Calculated properties

compound	system	functional	remark	reaction energy for chemisorption from the gas, with reaction at the surface (negative = exothermic) [eV]
CO on wurtzite-type ZnO(10-10) bearing 3.0 singly coordinated OH, 3.0 bridging OH and 3.0 molecular H2O per nm²	coverage 0.75 per nm², reacted: CHO2 (with OH from the surface, on Zn)	r²SCAN+rVV10	not checked against measurements; other products may be lower	-0.32
HNMe2 adsorbed on hydroxylated anatase TiO2(001), with 4.7 terminal OH per nm²	coverage 0.78 per nm², reacted: C2H8N (with H from the surface, unbound)	ωB97M-V//r²SCAN+rVV10	not checked against measurements; the real surface's reconstruction is left out; other products may be lower	-1.24
AlCl3 adsorbed on α-cristobalite SiO2(101) with 4.9 OCH3 per nm²	coverage 0.61 per nm², reacted: split into AlCl2 (on O) and CH3Cl (with CH3 from the surface, unbound), 1 Al-Cl bond opened	rev-vdW-DF2//r²SCAN+rVV10	not checked against measurements; counts from the monomer, though the vapour can be largely dimers; other products may be lower	-1.48
H2S/monoclinic ZrO2(001) adsorption system, bare surface	coverage 0.93 per nm², reacted: split into SH (on Zr) and H (on O), 1 S-H bond opened	HSE06-D3//r²SCAN+rVV10	not checked against measurements; the surface is metastable, as it has a lower form; other products may be lower	-2.74
HF adsorbed on hydroxylated monoclinic HfO2(-111), with 2.3 terminal OH, 2.3 bridging OH and 2.3 H2O per nm²	coverage 0.76 per nm², reacted: split into F (on Hf) and H (on O), 1 F-H bond opened	HSE06-D3//r²SCAN+rVV10	not checked against measurements; other products may be lower	-1.65
InMe3 adsorbed on Si(100)-(2×1), with one H on each dimer atom	coverage 0.85 per nm², reacted: split into InCH3 (on Si) and 2 × CH3 (on Si), 2 In-C bonds opened	HSE06-D3//r²SCAN+rVV10	not checked against measurements; other products may be lower	-1.65
SiMe3(NHSiMe3) adsorbed on bare RuAl(110)	coverage 1.00 per nm², reacted: split into Si2C5H16N (on Ru) and CH3 (on Ru), 1 Si-C bond opened	vdW-DF2	the same calculation in r2SCAN+rVV10 missed its lab check; other products may be lower	-0.41
O3/H:4H-SiC(0001), with each top-layer Si bonded to a single H	coverage 1.02 per nm², reacted: split into OH (with H from the surface, on Si) and O2H (with H from the surface, on Si), 1 O-O bond opened	HSE06-D3//r²SCAN+rVV10	not checked against measurements; other products may be lower	-7.74
MeOH adsorbed on bare GaN(10-10)	coverage 1.01 per nm², reacted: split into CH3O (on Ga) and H (on N), 1 O-H bond opened	rev-vdW-DF2//r²SCAN+rVV10	not checked against measurements; other products may be lower	-2.18
SF6 adsorbed on Si0.5Ge0.5(100)-(2×1), with one H on each dimer atom	coverage 0.82 per nm², reacted: split into SF4 (unbound) and 2 × F (on Si), 2 S-F bonds opened	ωB97M-V//r²SCAN+rVV10	not checked against measurements; one random arrangement of the alloy; other products may be lower	-3.94
Si2Cl6/AlN(0001) with NH2 and NH3 on the top-layer Al atoms in a 3:1 ratio	coverage 1.00 per nm², reacted: split into Si2NH2Cl5 (with NH2 from the surface, unbound) and Cl (on Al), 1 Si-Cl bond opened	RPBE-D3//r²SCAN+rVV10	not checked against measurements; the slab has an unscreened polarization field; other products may be lower	-1.37
CF/(2×2)-O/Ir(111) with a quarter monolayer of fcc-site O	coverage 0.98 per nm², reacted: split into CO (with O from the surface, on Ir) and F (on Ir), 1 C-F bond opened	r²SCAN+rVV10	not checked against measurements; other products may be lower	-6.25
SiMe3F adsorbed on bare C54-TiSi2(001)	coverage 0.64 per nm², reacted: split into SiC3H9 (on Si and Ti) and F (on Ti), 1 Si-F bond opened	optB88-vdW	not checked against measurements; the thin slab distorts; the surface is metastable, as it has a lower form; other products may be lower	-1.39
SiMe3Cl adsorbed on bare NiSi(010), in the setting Pnma, whose b is the shortest axis	coverage 0.89 per nm², reacted: split into SiC3H9 (on Si) and Cl (on Si), 1 Si-Cl bond opened	r²SCAN+rVV10	not checked against measurements; the thin slab distorts; the surface is metastable, as it has a lower form; other products may be lower	-1.73
MoOCl4 adsorbate on a clean Cu2O(111) substrate	coverage 0.81 per nm², reacted: split into MoOCl3 (on Cu and O) and Cl (on Cu), 1 Mo-Cl bond opened	rev-vdW-DF2//r²SCAN+rVV10	not checked against measurements; the surface is metastable, as it has a lower form; other products may be lower	-3.77
HCOOH/CoSi2(111) adsorption system, bare substrate with Si-Co-Si trilayer termination	coverage 0.91 per nm², reacted: split into OH (on Si) and CHO (on Co and Si), 1 C-O bond opened	vdW-DF2	not checked against measurements; other products may be lower	-0.94